According to r2SCAN, a neutral Cu-on-S antisite (next to 3 Cu and 1 Zr) in a sheet of Cu2ZrS3 (36-atom cell) has a net spin moment of the cell of 1 μB and a largest spin moment on one atom of 0.200 μB.

At the GAM level, the point defect Hᵢ× in Cu₂HgI₄ (P4̄2m) (28 atoms per supercell) shows a net spin moment of the cell of 1 μB and a largest spin moment on one atom of 0.193 μB.

According to r2SCAN, the point defect In_Sr in SrO₂ (Cmcm) (1 out of 12) has a net spin moment of the cell of 1 μB and a largest spin moment on one atom of 0.300 μB.

At the PBEsol level, the point defect V_F× in ordered Ba₀.₇₅Ca₀.₂₅F₂ (I4/mmm) (24 atoms per supercell) (remark: doubtful: it relaxed to a cell whose proportions differ from the given one's by over 8%) shows a net spin moment of the cell of 1 μB and a largest spin moment on one atom of 0.028 μB.

According to r2SCAN+rVV10, the point defect Zr_In in wolframite-type InVO₄ (1 out of 4) has a net spin moment of the cell of 1 μB and a largest spin moment on one atom of 0.675 μB.

According to r2SCAN+rVV10, Se substituting for I in a sheet of SrHI (1 in 8) has a net spin moment of the cell of 1 μB and a largest spin moment on one atom of 0.649 μB.

At the HSE06 level, Mn substituting for Ni in CoFeNiO4 (Imma) (1 in 4) shows a net spin moment of the cell of 27 μB and a largest spin moment on one atom of 3.946 μB.

At the r2SCAN level, Mn substituting for V in alpha-V2O5 (Pmmn) (1 in 8) shows a net spin moment of the cell of 2 μB.

According to r2SCAN, a neutral Lu vacancy in KLuO2 (P63/mmc) (32-atom cell) has a net spin moment of the cell of 2.96 μB and a largest spin moment on one atom of 0.475 μB.

According to PBEsol, the point defect O_N (site 2 of 3) in Ga₆Al₂N₃As₅ (P1) (1 out of 6) (remark: doubtful) has a net spin moment of the cell of 0.196 μB and a largest spin moment on one atom of 0.009 μB.

According to LDA+U, the point defect Pbᵢ× in PbVO₃Cl (Pnma) (48 atoms per supercell) has a net spin moment of the cell of 2 μB and a largest spin moment on one atom of 0.930 μB.

At the r2SCAN+D3(BJ)-ATM level, a vanadium substitutional on Hf in HfZr₂S₄Se₂ (P3m1) (1 out of 4) shows a net spin moment of the cell of 1.044 μB and a largest spin moment on one atom of 1.445 μB.